DFT results

AuNiPdTi, slab cut parallel to the (100) plane, about 8 Å thick, with Ag for the outermost Au; r²SCAN (remark: doubtful: the cells may be in different spin or electronic states, so their differences needn't come from the stated change); work function: 4.29 eV
RuSiTi(1 0 0) surface [Pnma, #62], 6.0 Å film; r²SCAN; work function: 4.35 eV
MnSn(10-11) surface [P6/mmm, #191], 7.4 Å film; GGA-PBEsol; work function: 4.39 eV
C2CrSc2(0 0 1) surface [C2/m, #12], 11.0 Å film; HSE03; work function: 3.19 eV
Hf5N5Ti(1 0 0) surface [C2/m, #12], 9.4 Å film; r²SCAN; work function: 3.36 eV
IrMgZn2(1 0 0) surface [I4/mmm, #139], 5.7 Å film; HISS+SOC; work function: 4.44 eV
MoNi5(1 0 0) surface [Cmmm, #65], 3.6 Å film; GGA-PBEsol; work function: 5.04 eV
BaCoSi(1 0 0) surface [P4/nmm, #129], 7.8 Å film; GGA-PBEsol; work function: 2.83 eV
AlNbC2 [R-3m], (11-20) surface, 9.3 Å film; r²SCAN; work function: 4.32 eV
MgZr6Bi2 [P-62m], (10-10) surface, 6.7 Å film; LDA; work function: 3.30 eV
IrSiTe(0 0 1) surface [P2_1/c, #14], 14.5 Å film; WC; work function: 4.63 eV
Ge2HfZr(0 1 0) surface [Pmc2_1, #26], 5.3 Å film; rev-vdW-DF2; work function: 4.15 eV
NiB [Pnma], (010) surface, 8.9 Å film; r²SCAN; work function: 5.39 eV
Mo2Nb(0 0 1) surface [I4/mmm, #139], 14.3 Å film; r²SCAN; work function: 3.81 eV
VRu4Ge3 [I4/mmm], (100) surface, 4.2 Å film; r²SCAN; work function: 4.84 eV
Al2Ru(0 0 1) surface [I4/mmm, #139], 16.8 Å film; revTPSS; work function: 3.06 eV
Ir5MgW4(1 1 0) surface [P4/mmm, #123], 5.9 Å film; r²SCAN; work function: 4.76 eV
HfO4W(1 0 0) surface [P4/nmm, #129], 7.1 Å film; vdW-DF-cx (remark: doubtful: the cells may differ in a second way, such as a distortion that only some of them made, so their differences needn't come from the stated change); work function: 3.51 eV
CuGaPt2Sr(1 0 0) surface [I-4m2, #119], 8.3 Å film; MS-PBEl; work function: 3.50 eV
Mo8Nb3W(0 0 1) surface [Immm, #71], 4.7 Å film; GGA-PBEsol; work function: 4.00 eV
BiNiSn(11-20) surface [R-3m, #166], 8.5 Å film; HSE12s; work function: 4.45 eV
La5Pt2(0 0 1) surface [C2/c, #15], 3.6 Å film; WC; work function: 1.71 eV
Cu3Au-type InPt3(1 1 1) surface, 4.6 Å film; r²SCAN+D3(BJ)+SOC; work function: 4.94 eV
FeIr2Ni8(0 0 1) surface [C2/m, #12], 10.9 Å film; HSE06 (remark: doubtful: the run may have ended in a false, metastable or unconverged electronic or spin state); work function: 4.27 eV